Simulation summary

crystal & space group & theory & (1/ρ)(dρ/dT) at room temperature [% per K] & ρ(77 K) [uOhm cm] & 300 K resistivity of a 8 nm line along the most conductive of the three axes [uOhm cm] & current-weighted carrier mean free path ℓ (300 K) [nm] & Drude lifetime τD at room temperature [fs] & electronic thermal conductivity from the Wiedemann–Franz law at room temperature [W/(m K)] \\
\hline
AuBaGa & P2_13, no. 198 & r²SCAN & 0.34 & 13 & 120 & 10 & 22 & 12 \\